DFT results

DFT-HSE06 run on rhombohedral RbBiF₆ [R3̄] finished: ion-clamped dielectric constant = 2.16, refractive index = 1.47, birefringence = 0.019, sub-bandgap reflectance = 0.036, electronic contribution to the polarizability = 8.90 Å³ per formula unit
DFT-r2SCAN run on monoclinic SrCa₂(TeO₃)₃ [P2₁] finished: ion-clamped dielectric constant = 3.22, vibrational part of the static dielectric constant = 5.80, refractive index = 1.79, birefringence = 0.066, sub-bandgap reflectance = 0.081, electronic contribution to the polarizability = 27.0 Å³ per formula unit